Computed values

PET-OMat-S (machine-learned potential) run on MgZnGeO4 [I2_12_12_1, #24], neutral Ge vacancy (V_Ge), 28-site supercell, all Δμ = 0 relative to the elemental phases finished: formation energy E_f = 11.16 eV
GGA-PBE run on HfZrO4 [I4_1/a, #88], neutral O interstitial (O_i), 24-site supercell, all Δμ = 0 relative to the elemental phases finished: formation energy E_f = 1.96 eV
r2SCAN+D3(BJ) run on laitakarite (Bi4Se3), neutral Bi vacancy (V_Bi) (next to 6 Se), Se-rich limit, 28-atom supercell (remark: doubtful: it includes the strain energy of another functional's geometry) finished: formation energy E_f = 0.91 eV
PET-OMat-S (machine-learned potential) run on TiNbRu4Al2 [R-3m, #166], neutral antisite Nb on the Al sublattice (Nb_Al), 32-site supercell, all Δμ = 0 relative to the elemental phases finished: formation energy E_f = 0.56 eV
GGA-PBE run on Ga3AlO6 [Cm, #8], neutral O vacancy (V_O) (site 5 of 6), 30-site supercell, all Δμ = 0 relative to the elemental phases (remark: doubtful: it includes the strain energy of another functional's geometry) finished: formation energy E_f = 3.58 eV
GGA-PBE run on Au5Sn [R32], neutral Au-on-Sn antisite, 24-atom cell, Au-rich finished: formation energy E_f = 0.13 eV
PBE+D3(BJ) run on MgHgI4 [P2_1/m, #11], neutral Mg vacancy (V_Mg), 24-site supercell, all Δμ = 0 relative to the elemental phases finished: formation energy E_f = 3.96 eV
GGA-PBE run on K2PdC2 [P-3m1, #164], neutral C interstitial (C_i), 30-site supercell, all Δμ = 0 relative to the elemental phases (remark: doubtful: it includes the strain energy of another functional's geometry) finished: formation energy E_f = 3.16 eV
r2SCAN+D3(BJ)-ATM run on SnGeO4 [P2/c], neutral O vacancy (next to 2 Ge and 1 Sn), 24-atom cell, from the pure elements (remark: doubtful: it includes the strain energy of another functional's geometry) finished: formation energy E_f = 4.26 eV
r²SCAN run on TaMoN2 [P-3m1, #164], neutral Ta vacancy (V_Ta), 36-site supercell, all Δμ = 0 relative to the elemental phases finished: formation energy E_f = 1.29 eV
PBE+D3(BJ) run on 1T-TiSe2, neutral interstitial Li (Li_i), Se-rich limit, 27-atom supercell finished: formation energy E_f = -1.79 eV
GGA-PBEsol run on InGaSSe, neutral Se vacancy (V_Se) in a sheet, 36-site supercell, all Δμ = 0 relative to the elemental phases finished: formation energy E_f = 2.82 eV
GGA-PBEsol run on InAlAsSb [P3m1], neutral Sb vacancy, 36-atom cell, from the pure elements (remark: doubtful) finished: formation energy E_f = 3.03 eV
GGA-PBEsol run on Ca3Ag3AsP2 [P3], neutral Ca vacancy, 27-atom cell, from the pure elements finished: formation energy E_f = 3.85 eV
GGA-PBEsol run on Li3Al2GaO6 [C2/m, #12], neutral O vacancy (V_O) (site 2 of 2), 48-site supercell, all Δμ = 0 relative to the elemental phases finished: formation energy E_f = 5.97 eV
GGA-PBE run on HfTi3O8 [P2, #3], neutral Ti vacancy (V_Ti) (site 3 of 3), 24-site supercell, all Δμ = 0 relative to the elemental phases (remark: doubtful: it includes the strain energy of another functional's geometry) finished: formation energy E_f = 15.88 eV
GGA-PBEsol run on PtCuAl4 [R-3m], neutral Cu interstitial, 24-atom cell, from the pure elements finished: formation energy E_f = -0.25 eV
MACE-MPA-0 (machine-learned potential) run on SnSi3Ge4 [Amm2, #38], neutral Ge vacancy (V_Ge) (next to 4 Si), 32-atom supercell at -2% equibiaxial strain parallel to (001), pure elements as reservoirs finished: formation energy E_f = 2.53 eV
r²SCAN run on Ti2CoNiSi8 [Cmmm, #65], neutral Si interstitial (Si_i), 24-site supercell, all Δμ = 0 relative to the elemental phases finished: formation energy E_f = 0.36 eV
r2SCAN+D3(BJ) run on orthorhombic CuTe, neutral Te vacancy (V_Te), Te-rich limit, 32-atom supercell finished: formation energy E_f = 1.41 eV
GGA-PBEsol run on HfSiO4 [Cmmm, #65], neutral O vacancy (V_O) (next to 1 Hf and 2 Si), 24-site supercell, all Δμ = 0 relative to the elemental phases finished: formation energy E_f = 5.49 eV
r²SCAN run on WMoSi4 [Cmmm], neutral W vacancy, 48-atom cell, from the pure elements finished: formation energy E_f = 3.46 eV
r²SCAN run on BaHg [Pm-3m, #221], neutral Hg vacancy (V_Hg), Hg-rich limit, 32-atom supercell finished: formation energy E_f = 1.29 eV
MACE-MPA-0 (machine-learned potential) run on GeSi2C2Sn [I-4m2, #119], neutral Si vacancy (V_Si), 30-site supercell, all Δμ = 0 relative to the elemental phases (remark: doubtful: it relaxed to a cell whose proportions differ from the given one's by over 8%) finished: formation energy E_f = 1.44 eV